Cu2HgPbTe4 (space group I-42m) by PBEsol+D3(BJ) → density of states within about 0.2 eV of the Fermi level 0.288 states/eV per atom
NbRu3 (space group Pmm2) by HISS → density of states within about 0.2 eV of the Fermi level 0.757 states/eV per atom, mean Fermi velocity 4.687 10⁵ m/s
Pd5AuIn2 (space group I4/mmm) by OFR2 (remark: doubtful: the average over energy may be far from the value at the Fermi level itself, and can even change the other way) → density of states within about 0.2 eV of the Fermi level 0.528 states/eV per atom
Sc4Zn3Mg (space group R-3m) by HSE06 → density of states within about 0.2 eV of the Fermi level 0.534 states/eV per atom
V4Mo (space group R-3m), external pressure of 8 GPa by AM05 → density of states within about 0.2 eV of the Fermi level 1.319 states/eV per atom
Rh3PtAl4 (space group Pmmm), at 1.5 GPa by HSE06 → density of states within about 0.2 eV of the Fermi level 0.177 states/eV per atom
TiNbRu3Ga (space group Amm2), +3% uniaxial strain along [001], other dimensions held by r2SCAN → density of states within about 0.2 eV of the Fermi level 0.168 states/eV per atom, energy relative to the unstrained cell 14.57 meV/atom, uniaxial stress, positive in tension 10.34 GPa
TaTiN2 (space group Pmma) by r2SCAN → density of states within about 0.2 eV of the Fermi level 0.453 states/eV per atom
TiMoGe (space group Pmm2), on the lattice of TiNbGe by r2SCAN → density of states within about 0.2 eV of the Fermi level 0.506 states/eV per atom, resistivity times mean free path, ρλ (mean over directions) 25.12 10⁻¹⁶ Ω m²
InNiSb (space group F-43m) by r2SCAN → density of states within about 0.2 eV of the Fermi level 0.345 states/eV per atom, mean Fermi velocity 7.481 10⁵ m/s, shear modulus (Hill average) 37.31 GPa, Young's modulus (Hill average) 99.01 GPa, elastic constant C11 155.3 GPa, elastic constant C12 65.44 GPa
Bi2Te5 (space group C2/m) by rVV10 → density of states within about 0.2 eV of the Fermi level 0.219 states/eV per atom
Ta2V3Fe (space group R-3m) by LDA → density of states within about 0.2 eV of the Fermi level 0.896 states/eV per atom
W2MoGeC4 (space group P3m1), -1% biaxial strain parallel to (11-20) by LDA → density of states within about 0.2 eV of the Fermi level 0.536 states/eV per atom
Cu2In (space group Cmcm) by r2SCAN → density of states within about 0.2 eV of the Fermi level 0.266 states/eV per atom, Drude plasma energy (mean over directions) 7.864 eV, resistivity times mean free path, ρλ (mean over directions) 9.501 10⁻¹⁶ Ω m²
L11 PtPd (space group R-3m) by TPSS → density of states within about 0.2 eV of the Fermi level 1.902 states/eV per atom, mean Fermi velocity 3.444 10⁵ m/s
Sc3NiAu2 (space group P4/mmm) by SCAN → density of states within about 0.2 eV of the Fermi level 0.606 states/eV per atom
Ni2AuIn3 (space group Cmmm) by r2SCAN+rVV10 → density of states within about 0.2 eV of the Fermi level 0.476 states/eV per atom
TaGe (space group P-6m2) by HSE06 → density of states within about 0.2 eV of the Fermi level 0.322 states/eV per atom, mean Fermi velocity 8.162 10⁵ m/s
AlTeS (space group Cmcm), external pressure of 4.5 GPa by LDA → density of states within about 0.2 eV of the Fermi level 0.265 states/eV per atom
Hf4AlPC2 (space group P-6m2) by PBEsol → density of states within about 0.2 eV of the Fermi level 0.405 states/eV per atom, shear modulus (Hill average) 112.7 GPa, Young's modulus (Hill average) 273.7 GPa, elastic constant C11 296.3 GPa, elastic constant C12 80.30 GPa, elastic constant C13 99.38 GPa
ordered Hf0.5Zr0.5Li (space group P4mm), in the unit cell of HfZrAg2 by r2SCAN → density of states within about 0.2 eV of the Fermi level 0.685 states/eV per atom, mean Fermi velocity 3.844 10⁵ m/s
InGeSb (space group Cm), on the lattice of InGeBi by PBEsol → density of states within about 0.2 eV of the Fermi level 0.572 states/eV per atom, mean Fermi velocity 8.850 10⁵ m/s
RhNiCd2 (space group P4/mmm) by WC → density of states within about 0.2 eV of the Fermi level 0.382 states/eV per atom, mean Fermi velocity 4.882 10⁵ m/s
WAlO4 (space group Cmmm), +1.2% biaxial strain parallel to (010) by rSCAN → density of states within about 0.2 eV of the Fermi level 0.166 states/eV per atom, energy relative to the unstrained cell 5.150 meV/atom, mean in-plane stress, positive in tension 7.196 GPa
NiAu2Cu (space group Pmmm) by r2SCAN → density of states within about 0.2 eV of the Fermi level 0.483 states/eV per atom, mean Fermi velocity 5.593 10⁵ m/s
TiRh2In (space group Fm-3m) by PBEsol+D3(BJ)-ATM → density of states within about 0.2 eV of the Fermi level 0.901 states/eV per atom, mean Fermi velocity 2.477 10⁵ m/s
C54 TiSi2, +2% biaxial strain parallel to (010) by TASK → density of states within about 0.2 eV of the Fermi level 0.333 states/eV per atom
ErCu4In (space group F-43m) by PBEsol → density of states within about 0.2 eV of the Fermi level 1.291 states/eV per atom, spin polarisation near the Fermi level -77.57 %
LuPt (space group Cmcm) by SG4 → density of states within about 0.2 eV of the Fermi level 0.625 states/eV per atom, mean Fermi velocity 5.092 10⁵ m/s, Drude plasma energy (mean over directions) 5.128 eV, resistivity times mean free path, ρλ (mean over directions) 11.41 10⁻¹⁶ Ω m²
ZrMoN (space group P31m) by r2SCAN → density of states within about 0.2 eV of the Fermi level 0.346 states/eV per atom
NbPd2 (space group Immm) by TM → density of states within about 0.2 eV of the Fermi level 0.619 states/eV per atom, mean Fermi velocity 5.482 10⁵ m/s
MgHf3N4 (space group Pm-3m) by LDA → density of states within about 0.2 eV of the Fermi level 0.154 states/eV per atom